[HSE06] a Si vacancy near the interface of SiO2 on Si0.75Ge0.25(001) strained to Si, 4.8 Å into the Si0.75Ge0.25 from interface 2, at a site bonded to 1 Ge + 3 Si (remark: one site in one model; this method missed its lab check): isotropic Si-29 hyperfine coupling of the atom with the most spin (charge state -1) = -360.4 MHz
[HSE06] YAl3N4 [Cm, No. 8], substitutional Co on the Al site, ordered compound, not a random alloy, Wyckoff site 2a, 4 × N at d_avg = 1.96 Å (remark: this method missed its lab check on levels): zero phonon line (electron capture at charge 0) = 2.43 eV, relaxation energy (electron capture at charge 0) = 0.68 eV, mean phonon energy (electron capture at charge 0) = 76 meV, lower bound on the Huang Rhys factor (electron capture at charge 0) = 8.9, classical barrier to nonradiative capture (electron capture at charge 0) = 1.13 eV, emission peak if radiative (electron capture at charge 0) = 1.75 eV
[r2SCAN+rVV10] the 180° domain wall on (10-10) in wurtzite CuBr, the zigzag inversion boundary IDB* (remark: not checked against measurements; a lower form on the path isn't counted): wall energy = -34.2 mJ/m², barrier for the whole wall to move one step = 86.1 mJ/m², field that removes the barrier for the whole wall to move at 0 K = 25 MV/cm
[transition-state theory on r2SCAN+rVV10] hydrogenated a-Si containing 10 atomic percent hydrogen (represented by H12Si108), reaction Si-H + HF → Si-F + H2 of one molecule with one Si-H bond, at one 1.49 Å bond picked for a low transition state, with the attacked Si bonded to H at 1.49, H at 1.49, Si at 2.30 and Si at 2.30 Å, and the leaving H to Si at 1.49 Å, the 1st of 2 such (remark: not checked against measurements; a learned potential made the glass; other bonds change too; may be several orders of magnitude too high; the highest of 2 saddles; no tunnelling or back reaction): log10 of the rate constant in s⁻¹ (once the molecule is beside the bond, 25 °C) = -9.9
[PBE0-D3(BJ)] gas-phase reaction As(NMe2)3 + H2O → As(NMe2)2(OH) + HNMe2 (remark: not checked against measurements): reaction enthalpy at 298 K = -15.2 kJ/mol, reaction entropy at 298 K and 1 bar = 31 J/(mol K)
[ωB97M-V/SMD//B3LYP-D4] the aqueous cleavage of the Ti-N bond of Ti(NH2)3-NHTi(NH2)3 (a cluster model of a nitrogen-rich nitride of Ti) by HF with H3O⁺, 3 further explicit waters, etchant at 1 mol/L, its parts already together, a path on which the metal first binds the new group (remark: this method missed its lab check; includes the metal's uptake of water; the metal may hold too few waters; forms with a further bridge, which can be much lower, were left out): electronic energy of the reactant complex relative to the separated reactants = -650.4 kJ/mol, electronic energy of the first transition state relative to the separated reactants (Ti-F forms) = -630.5 kJ/mol, electronic energy of the first intermediate relative to the separated reactants (with the bond whole and a new group other than water on the metal) = -699.2 kJ/mol, electronic energy of the second transition state relative to the separated reactants (2 H transfers) = -564.3 kJ/mol, electronic energy of the second intermediate relative to the separated reactants (with the bond whole and a new group other than water on the metal) = -622.3 kJ/mol, electronic energy of the product complex relative to the separated reactants = -737.4 kJ/mol
[PBEsol + Landauer transport] the Σ41 (540)[001] symmetric tilt grain boundary in bcc Mo (remark: the same calculation in r2SCAN missed its lab check): specific resistance = 0.486 fΩ m², mean electron reflection probability = 37.1 %, Landauer conductance per area = 0.7630 ×10¹⁵ S/m²
[rev-vdW-DF2] MoSe2/Ga2Se3 heterobilayer with polar α-In2Se3-type Ga2Se3, MoSe2 (2×2) rotated 30° on the six-coordinate face of the polar monolayer (√3×√3), the latter strained to match and polarized away from the interface (remark: not checked against measurements): valence band maximum relative to the vacuum above = -5.544 eV, conduction band minimum relative to the vacuum above = -5.086 eV